* orthorhombic MgZnO$_2$ in Pmmn, -1% (010) biaxial strain: GGA-PBEsol volume 9.4 Å³ per atom
* trigonal MgCd$_2$S$_2$Se in P3m1: GGA-PBE volume 26.3 Å³ per atom
* hexagonal HfMoN$_2$ in P$\bar{6}$m2, under an applied pressure of 5 GPa: r²SCAN volume 10.7 Å³ per atom
* orthorhombic HfZr$_2$TiSi$_8$ in Amm2: PW91 volume 16.3 Å³ per atom
* monoclinic AlGa$_3$O$_6$ in Cm, uniaxial strain ε = +1% along [001]: GGA-PBE volume 10.6 Å³ per atom
* Ti8C5 in R-3m, +1% biaxial strain in the (0001) plane: r²SCAN volume 12.5 Å³ per atom
* hexagonal Si$_3$P$_4$ in P6$_3$/m, under an applied pressure of 4 GPa: GGA-PBE volume 20.9 Å³ per atom
* monoclinic Pt$_4$SiGe$_3$ in Pm, +0.5% (010) biaxial strain: MACE-MPA-0 (machine-learned potential) volume 16.4 Å³ per atom
* trigonal LiBaGaF$_6$ in P312: PET-MAD-S 1.6 (machine-learned potential) volume 14.5 Å³ per atom
* rhombohedral CoBi$_2$GeO$_6$ in R3, -2.25% (0001) biaxial strain: LDA volume 11.3 Å³ per atom
* hexagonal TaWS$_4$ in P$\bar{6}$m2: rVV10 volume 19.3 Å³ per atom
* orthorhombic Ti$_4$Si$_3$Ge in Pmmm, -2% (010) biaxial strain: GGA-PBEsol volume 14.3 Å³ per atom